| Formula | Space group | Case | Functional | Remark | Result |
|---|---|---|---|---|---|
| Hf (hafnium metal) | #194 | slip by 1/3[1̄21̄0] on the (101̄1) plane | r²SCAN | not checked against measurements; this method probably overstates the magnetism | unstable SFE with both in-plane and out-of-plane relaxation 900 mJ/m²; u_max/u_slip on the γ-line, relaxed both normal to the plane and sideways 0.5 |
| amorphous HfO2 with 6.7 OH per nm² | - | reaction [C2F3O2]* + Hf(NMe2)4 → NMe2* + [C2F3O2]Hf(NMe2)3* (Hf(NMe2)4 = tetrakis(dimethylamido)hafnium) at a full inhibitor layer of CF3COOH (bound by CF3COOH + OH* → C2O2F3* + H2O; 4.2 per nm²), less one molecule per cell,, 1.19 nm² cell | r2SCAN+rVV10 | not checked against measurements; from a constrained structure, not a true saddle; one patch of a glass that a learned potential made; the constraint may raise the top | TS energy relative to separated reactants -0.53 eV; energy barrier with respect to the adsorbed state 0.42 eV |
| Ni_Se defect in a free-standing 2H-MoSe₂ monolayer | - | - | HSE | a hybrid suits the metal reservoir poorly; a lower bound, as the guest's own compounds aren't counted; not checked against measurements | formation energy at q = 0 under molybdenum-rich conditions with face-centered cubic nickel as the Ni source 1.94 eV; formation energy at q = 0 under selenium-rich conditions with face-centered cubic nickel as the Ni source 3.09 eV |
| Ta (elemental tantalum) | #229 | freestanding NW (wire axis ∥ [111], D = 0.98 nm), 12 atoms/cell, 300 K, I ∥ wire axis | PBEsol on rescaled r2SCAN geometries | not checked against measurements; functionals differ widely on its moments | ballistic conductance at E − E_F = -0.2 eV 8.50 G₀; ballistic conductance at E − E_F = -0.1 eV 10.4 G₀; ballistic conductance at E − E_F = +0.1 eV 10.2 G₀; ballistic conductance at E − E_F = +0.2 eV 9.12 G₀ |